According to r2SCAN+rVV10, PtSnTe in Pca21 has a net magnetic moment μ of 0.00 μ_B/atom.

At the G0W0 with spin-orbit coupling level, YTeF in No. 187 shows a calculated band gap Eg of 1.66 eV.

At the r²SCAN level, a (21-1) slab of Y2GeSi in No. 11 shows a workfunction of 3.65 eV.

At the the study of adsorption in HSE06 (starting from r2SCAN's structures) level, the (2-1-11) surface of SrCa2Al6C6 in P-31m (slab: large) shows an E_ads(H) from HSE06 of -0.16 eV.

At the revTPSS level, Zr3O in No. 180 shows an enthalpy of formation of -1.44 eV atom⁻¹.

At the r2SCAN+U+rVV10 level, Co3Mn4O14 in P42/mnm shows a maximum on-site magnetic moment of 2.47 Bohr magnetons, a magnetization of 0.06 T and a spin polarization ratio at the Fermi energy (absolute value) of 61 %.

According to r2SCAN+rVV10, CaY6ZrCON6 in No. 123 has a net magnetic moment μ of 0.00 μ_B/atom.

According to r2SCAN+rVV10, GaAlS3 in No. 158 has an energy cost of exfoliation per unit area (ΔE_exf) of 20.0 meV/Å^2.

At the r²SCAN level, inverse Heusler Fe2NiSi shows an enthalpy of formation of -0.30 eV atom⁻¹.

At the r2SCAN+rVV10 level, ThS2 in P-3m1 shows an enthalpy of formation of -2.12 eV atom⁻¹. When ThS2 (Pnma) is measured, the formation enthalpy is -626.3 kJ/mol (298 K).

According to HSE06, Li2Mg10N3F13 in No. 139 has a calculated minimum direct energy gap of 4.58 eV.

According to r²SCAN, a (001) slab of CaCoSi in No. 129 has a surface energy of 0.46 J/m².